Computed values

* an O vacancy with added S near the interface of SiO2 on Si3N4, 0.2 Å into the amorphous Si3N4 from interface 1: HSE06 (remark: one site in one model; the carrier is trapped on other atoms nearby; not checked against measurements) energy gain on capture of a free S atom (positive if bound), Fermi level at the a-Si3N4 conduction band minimum 3.10 eV
* amorphous oxide with a metal composition of In:Ga:Zn = 1:3:2, Zn atom (bonded to 4 O; 3.80 Å from the defect) at an O vacancy (charge +2; the missing O was bonded to 1 In, 1 Ga and 1 Zn; nearest metals Zn at 2.4 Å, In at 2.5 Å, Ga at 2.8 Å, Zn at 3.1 Å and Zn at 3.3 Å): LAK on r2SCAN geometries (remark: such values missed their lab check; a learned potential made the glass) C_Q (e²qQ/h) of ⁶⁷Zn -17.1 MHz
* Ru(0001) surface with a 1/4 ML p(2×2) oxygen adlayer in hcp hollow sites, W atom (bonded to 6 F, and to O of the surface) of intact adsorbed WF6, adsorbed at a surface density of 0.99 × 10¹⁴ per cm²: r2SCAN ΔSCF on r2SCAN+rVV10 geometries (remark: its lab check passed, but had no case like this; partly dissociated, with a bond stretched by over 18%; its calibration, in a metal, may not carry over; a bond of the surface opens; less sure for a transition metal in a compound) W 4f7/2 binding energy (referenced to the Fermi level, calibrated to one measured line) 34.88 eV
* 5-layer stack of WSe2 in AbA BcB CaC AbA BaB stacking, stacking written from the bottom layer up, anion sites capitalized: r2SCAN+rVV10 (remark: not checked against measurements) CB edge position (0.53 of the way from the zone centre to K) vs. top vacuum level -3.879 eV, CBM weight on layer 1 from the bottom 24 %, CBM weight on layer 2 from the bottom 37 %, CBM weight on layer 3 from the bottom 25 %, CBM weight on layer 4 from the bottom 11 %, CBM weight on layer 5 from the bottom 4 %